Simulation summary

compound	space group	case	method	remark	result
CuC4N2H4Cl2	-	neutral C(N) in a sheet, 26-atom simulation cell	HSE	-	calculated energy separation between the highest filled and lowest empty states 2.536 eV; net spin magnetic moment per cell 1 μ_B; maximum local spin moment 0.680 μ_B
ReFeCa2O6	P21/c, No. 14	(010) surface, 8.3 Å thick film	r²SCAN	doubtful	ionization potential (IP) 4.3 eV
Al9Mg5	R-3m, No. 166	neutral Al(Mg) (16-fold site), 56-atom simulation cell	BLYP	-	mean density of states in a window of roughly ±0.4 eV centred on EF 0.413 states/eV per atom
Ga2BP3	P3m1	neutral B vacancy (site 2 of 2), 48-atom cell	r²SCAN	-	average outward breathing displacement of the defect's nearest neighbours 0.014 Å; largest host-atom relaxation distance 0.539 Å
Mg2Cd4S5Se	Cm	Mn substituting for Cd (site 2 of 4), 1 in 12	HSE	-	calculated largest energy gap near the Fermi level 2.624 eV; calculated energy separation between the highest filled and lowest empty states 2.624 eV; net spin magnetic moment per cell 5 μ_B; maximum local spin moment 4.484 μ_B
ordered Mg2Si0.25Sn0.75	-	(111)-cut slab, ~12 Å thick, outermost Mg replaced by Zn	HISS+SOC	-	calculated min. direct gap 0.227 eV
ordered WTe1.25S0.75	Cm, No. 8	-	DFT-LDA	doubtful: it includes the strain energy of another functional's geometry	ΔE_mix vs. P63/mmc WS2 and P63/mmc WTe2 27.48 meV/atom
Tl2ReCl6	Fm-3m	-	SCAN+rVV10	not the ground state	maximum local spin moment 2.385 μ_B
ScPd2Ni	P4/mmm	neutral Ni-on-Sc antisite, 32-atom cell, from the pure elements	GGA-PBEsol	-	formation energy 3.4 eV
YLaS3	P21/m, No. 11	-	HSE	-	lattice constant a 7.900 Å; length of lattice vector b 4.006 Å; cell parameter along the c axis 7.938 Å
InAgSe2	R-3m, No. 166	Ga(In), 1-in-7 replacement	GGA-PBEsol	-	substitution energy E_sub 0.2 eV
orthorhombic CdCu2GeSe4	-	(010) surface, 13.7 Å thick film	HISS	doubtful: it includes the strain energy of another functional's geometry	surface energy per unit area 0.6 J m-2
Pd5Ti3	Ibam, No. 72	-	DFT-LDA	-	mean density of states in a window of roughly ±0.4 eV centred on EF 0.815 states/eV per atom
Ag8In2Sn	P-1	-	r²SCAN	-	mean density of states in a window of roughly ±0.4 eV centred on EF 0.267 states/eV per atom
Ni2Ir5Fe2	C2/m, No. 12	-	r²SCAN	not the ground state	magnetic moment 1.0 Bohr magnetons per atom
Sn6S2SeTe3	C2/m, No. 12	(010) surface, 6.4 Å thick film	DFT-LDA	-	E_vac − EF 4.4 eV